DFT results

Crystal & Symmetry & System & Method & Remark & Result \\
\hline
ZrTi3Mo4Si8 & C2 & neutral C interstitial, 32-atom cell & PBEsol & - & density of states within about 0.4 eV of the Fermi energy 0.597 states/eV per atom \\
rhombohedral perovskite GaLaO3 & - & neutral missing Ga atom, supercell size: 30 atoms, reference: pure elements & PET-OMat-S (machine-learned potential) & - & formation energy 8.2 eV \\
Janus SnSSe & P3m1, no. 156 & sheet, layer count 1 & LDA & - & cleavage energy 0.3 J/m2 \\
ZnCdSSe & Pmm2, no. 25 & neutral missing S atom, biaxial ε∥ = +0.75% on (100) ≡ {100}_tet, 32 atoms/cell, μi from the pure elements & PET-OMAD-S (machine-learned potential) & - & formation energy 2.9 eV \\
FeRu & Pm-3m, no. 221 & (110) surface plane, 4.2 Å thick film & PBE & - & surface energy σ 2.2 J/m2 \\
pyrite-type PdSb2 & - & - & PET-OMat-S (machine-learned potential) & - & enthalpy of formation -0.3 eV atom⁻¹ \\
Pt2Si3 & P6_3/mmc, no. 194 & Pt-site Fe, 1/12 substitution & PBE & - & density of states within about 0.4 eV of the Fermi energy 0.305 states/eV per atom \\
beta-cristobalite SiO2 & I-42d & Al substituting for Si, under +1% of biaxial strain in the (001) plane, 1 in 8 & PBE & - & energy of substitution 2.4 eV \\
CrVBr6 & - & sheet & MS2 & doubtful: it includes the strain energy of another functional's geometry & enthalpy of formation -1.1 eV atom⁻¹ \\
PtSnS2Se2 & P3m1, no. 156 & Se-site P (site 1 of 4), 1/12 substitution & PBE0 & doubtful: the moment doesn't fit the electron count, so bands are partly filled on this k-mesh & net spin magnetic moment per cell 0.500 Bohr magnetons; largest atomic spin magnetic moment 0.121 Bohr magnetons \\
AlFe3H & Pm-3m, no. 221 & - & RPBE & - & density of states within about 0.4 eV of the Fermi energy 0.716 states/eV per atom; spin polarization near EF -67.15 %; largest atomic spin magnetic moment 2.050 Bohr magnetons \\
Sn3Si5Ge4 & P31m, no. 157 & - & MACE-MPA-0 (machine-learned potential) & - & enthalpy of formation 0.1 eV atom⁻¹ \\
Y3LaO6 & P3m1, no. 156 & (11-20) surface plane, 3.7 Å thick film & SevenNet-0 (machine-learned potential) & - & surface energy σ 1.0 J/m2 \\
GaAlIn2As3Sb & Pm, no. 6 & neutral In antisite on the Sb site, supercell size: 32 atoms, reference: pure elements & PBEsol & doubtful: it includes the strain energy of another functional's geometry & formation energy 1.2 eV \\
In2NP & R3m, no. 160 & - & PBEsol & - & density of states within about 0.2 eV of the Fermi energy 0.128 states/eV per atom \\
SiP & - & sheet & PBE+D3(BJ) & - & E_vac − E_VBM 5.8 eV \\